According to DFT-HSE06, the cubic In2Ir (110) surface (Fm-3m, #225) (4.5 Å slab) has a work function φ of 4.24 eV.

At the DFT-r2SCAN level, the hexagonal Sn2Rh4YCa (11-20) surface (P-6m2, #187) (11.1 Å slab) shows a work function φ of 3.97 eV.

At the vdW-DF3-opt2 level, the tetragonal YGeS (100) surface (I4/mmm, #139) (7.5 Å slab) shows a work function φ of 4.88 eV.

At the DFT-PBEsol level, the tetragonal Al2Nb3 (100) surface (P4/mbm, #127) (10.4 Å slab) shows a work function φ of 4.30 eV.